Simulation summary

Within r2SCAN+rVV10, HfMnSb2 [No. 164] is found to have a maximum local magnetic moment of 4.02 μB, a magnetization of 0.53 T, a modulus of the electron spin polarization P(E_F) of 8 % and an energetic preference for ferromagnetism over the lowest-lying alternative ordering of 21 meV per magnetic atom.
Within r²SCAN, Ge2MnSr [No. 119] is found to have a calculated band gap of 0.0 eV.
cubic CsLiMoO4 was studied in r2SCAN+rVV10, where its formation energy from the elements equals -2.3 eV/atom.
Within r²SCAN, CaGe2MnOs [No. 119] is found to have a magnetic moment per atom of 0.6 μB/atom.
LiLuPb [No. 62] was studied in r²SCAN, where its shear modulus equals 42 GPa and its Young's modulus E equals 100 GPa.
Cl8FeOs [No. 15] (transition: Néel) was studied in r2SCAN+U+rVV10 fit to orders, where its θ_CW (fit to energies of magnetic configurations) equals -80 K.
F6HgTl2Zn [No. 148] was studied in HSE, where its calculated band gap equals 4.7 eV.
Within r²SCAN, CoGeSc [No. 62] is found to have a mass per unit volume of 6.35 g cm⁻³.
ordered PdBr0.5Cl1.5 [No. 1] was studied in HSE, where its calculated minimum vertical gap between the valence and conduction bands equals 2.52 eV.
Within r2SCAN+U+rVV10 fit to orders, Cl4MnSr [No. 88] is found to have a width of the magnon spectrum from mapping the energies of magnetic orders onto a spin model of 1 meV, a θ_CW (fit to energies of magnetic configurations) of -10 K and a magnon speed from a fit to the energies of magnetic configurations of 0.5 km s⁻¹.
F5Fr2NbO [No. 107] was studied in DD-r2SCANH with spin-orbit coupling, where its calculated band gap equals 8.8 eV.
Within r²SCAN, AlBr10K3Zr [No. 1] is found to have a volume per atom of 39 Å3/atom.
Within r2SCAN+rVV10, LaS3Sc [No. 62] is found to have a mass per unit volume of 4.11 g cm⁻³, an energy relative to competing phases of -25 meV atom⁻¹ and an atomisation energy per atom of 5.95 eV/atom.
Within r²SCAN, BeFLiO4S [No. 4] is found to have a volume per atom of 12 Å3/atom.
Within r2SCAN+rVV10, AgAlBa2S4 [No. 2] is found to have a mass per unit volume of 4.40 g cm⁻³, an energy relative to competing phases of 51 meV atom⁻¹ and an atomisation energy per atom of 4.64 eV/atom.
Experiment gives Rb2SiF6 (Fm-3m) a formation enthalpy of -2838 kJ/mol (single crystal, 298 K). Within GGA-PBE, cubic Rb2SiF6 [Fm-3m] is found to have a formation energy from the elements of -3.1 eV/atom.
F4Pb [No. 141] was studied in r2SCAN+rVV10, where its magnetic moment per atom equals 0.0 μB/atom.
CoWCl5 [R3m] was studied in r2SCAN+U+rVV10, where its formation energy from the elements equals -1.0 eV/atom.
Within r2SCAN+rVV10, Gd2Re2I [P63/mmc] is found to have a bulk modulus B of 72 GPa.
Cl7Cs3Sr2 [No. 139] was studied in r²SCAN, where its high-frequency dielectric constant ε_∞ (r2SCAN) equals 2.40.
Within r²SCAN, FeGa8Lu2 [No. 123] is found to have a mass per unit volume of 8.46 g cm⁻³, an energy relative to competing phases of 4 meV atom⁻¹, an atomisation energy per atom of 3.68 eV/atom and a density of states at the Fermi level of 0.32 per eV per atom.
Cu3Au-type MnPd3 was studied in r²SCAN, where its mass per unit volume equals 10.46 g cm⁻³, its energy relative to competing phases equals -1 meV atom⁻¹, its atomisation energy per atom equals 4.24 eV/atom and its density of states at the Fermi level equals 0.79 per eV per atom.
Fe2Ni3O12Te2 [No. 1] was studied in r²SCAN, where its magnetic moment per atom equals 0.6 μB/atom.
Within diffusion Monte Carlo on cohesion (with LDA's fixed nodes), BaAl2O4 [P6322] is found to have a DMC atomization energy per atom of 6.21 eV/atom.
O2Se4SnZr2 [No. 164] was studied in r2SCAN+rVV10, where its mass per unit volume equals 5.72 g cm⁻³, its energy relative to competing phases equals 49 meV atom⁻¹ and its atomisation energy per atom equals 5.44 eV/atom.
NaAuH2 [R-3m] was studied in r²SCAN, where its mass per unit volume equals 6.38 g cm⁻³, its energy relative to competing phases equals -18 meV atom⁻¹ and its atomisation energy per atom equals 2.53 eV/atom.
Within AFQMC on cohesion (with the RPA's size correction), BrF5 [I4] is found to have an AFQMC atomization energy per atom of 1.77 eV/atom and a fraction of the cohesive energy due to electron correlation of 104 %.
Li2SSe3Ta2 [No. 156] was studied in r²SCAN, where its volume per atom equals 17 Å3/atom.
Within r²SCAN, ScCu2Ge2 [I4/mmm] is found to have a shear modulus of 55 GPa and a Young's modulus E of 143 GPa.
Fe2H3MnO6 [No. 31] was studied in r2SCAN+U, where its mass per unit volume equals 4.39 g cm⁻³ and its energy relative to competing phases equals 21 meV atom⁻¹.
CdKSb [No. 194] was studied in r²SCAN, where its volume per atom equals 35 Å3/atom.
Within r²SCAN, Au2CuKS2 [No. 12] is found to have a volume per atom of 26 Å3/atom.